Simulation summary

revPBE0 run on InAl2N3 [I-4m2], biaxially strained by +0.5% in the (001) plane finished: computed band gap E_g = 3.66 eV